{"formula": "tetragonal In2O2SnTi5", "sg": "#139", "xc": "MACE-MPA-0 (machine-learned potential)", "remark": "doubtful: the cell and its end members may not have kept one structure", "formation energy referenced to the Pm-3m phases of Ti3InO and Sn3InO [meV atom⁻¹]": 42.71}